Calculated properties

KCsAs2P (space group Fmmm) by r2SCAN+rVV10 -> average Cs Bader charge 0.76 e, average K Bader charge 0.78 e, average As Bader charge -0.44 e, average P Bader charge -0.66 e
Be2SeS (space group P-4m2) by r2SCAN -> average Be Bader charge 1.66 e, average Se Bader charge -1.62 e, average S Bader charge -1.69 e
MoTi7N8 (space group Fm-3m) by r2SCAN -> average Ti Bader charge 1.85 e, average Mo Bader charge 1.48 e, average N Bader charge -1.80 e
Au2RhMg (space group P4/mmm) by r2SCAN -> average Mg Bader charge 1.64 e, average Rh Bader charge -0.39 e, average Au Bader charge -0.62 e